{"compound": "TiP2S6", "space_group": "R3", "method": "r2SCAN+rVV10", "energy above the ground-state hull [meV per atom]": 0.0, "cohesive energy (E_coh) [eV per atom]": 4.07, "theoretical density [g/cm3]": 2.53}
{"compound": "LiTa2H6", "space_group": "C2/m", "method": "r²SCAN", "L*": 74, "colour parameter a*": -5, "CIE b*": 9, "C*": 10}
{"compound": "Ti5Au2Si2", "space_group": "Cmce", "method": "r²SCAN", "shortest Si–Si bond length [Å]": 2.35, "shortest Ti–Si bond length [Å]": 2.52, "shortest Ti–Au bond length [Å]": 2.69}
{"compound": "K3Ag intermetallic", "space_group": "Fm-3m, no. 225", "method": "r²SCAN", "Drude plasma energy ħΩ_p [eV]": 2.93, "square root of the mean-square Fermi velocity [×10⁵ m/s]": 5.95, "product of electrical resistivity ρ and carrier mean free path λ [×10⁻¹⁶ Ω m²]": 34.3}
{"compound": "MnTi3O8 (manganese titanium oxide)", "space_group": "P6_3mc, no. 186", "method": "r2SCAN+U shifted to the HSE06 gap", "long-wavelength refractive index": 2.36, "electronic dielectric constant": 5.56, "real part of the complex refractive index at 589 nm": 2.48, "long-wavelength Δn": 0.106, "birefringence (λ = 589 nm)": 0.101, "Abbe number Vd": 15}
{"compound": "SrLa2Ag3 intermetallic", "space_group": "P4/mmm, no. 123", "method": "r²SCAN", "V/N [Å3/atom]": 28.4}
{"compound": "SrCaRu", "space_group": "C2/m", "method": "r2SCAN+rVV10", "N(EF) [per eV per atom]": 0.76}
{"compound": "Sr2Ag2SeSF2", "space_group": "P4mm, no. 99", "method": "r²SCAN", "hole effective mass in the ab plane [m0]": 0.71}